At the r²SCAN level, polar orthorhombic HfO2 with Sn substituting for 6.25% of the cations (biaxially strained (-2%) (111) film, single Hf30Sn2O64 SQS, coherent polarization reversal through the tetragonal structure) (remark: not checked against measurements) shows a ΔE between final and initial polarization states, E_final − E_initial, with dopants kept on their original sites of -3.2 meV per formula unit and a ferroelectric polarization Ps along c, half of the total reversal 2P_s of 54.7 μC cm⁻².
At the LDA level, polar orthorhombic (Pca21) Hf0.5Zr0.5O2 with Si on 3.12% of the cation sites and uncompensated vacancies on 3.12% of the O sites (stress-free, one quasi-random Zr16Hf15SiO62 cell, uniform polarization reversal with the polar and spacer layers swapping roles) (remark: not checked against measurements) shows a ΔE between final and initial polarization states, E_final − E_initial, with dopants kept on their original sites of 19.9 meV per formula unit and a ferroelectric polarization Ps along c, half of the total reversal 2P_s of 55.5 μC cm⁻².
According to r²SCAN+rVV10, polar orthorhombic (Pca21) ZrO2 with Be on 3.12% of the cation sites and compensating vacancies on 1.56% of the O sites ((001) film at +2% biaxial strain, one quasi-random Zr31BeO63 cell, uniform polarization reversal through the tetragonal structure) (remark: not checked against measurements; the tetragonal structure is distorted) has a ΔE between final and initial polarization states, E_final − E_initial, with dopants kept on their original sites of 2.9 meV per formula unit and a ferroelectric polarization Ps along c, half of the total reversal 2P_s of 40.5 μC cm⁻².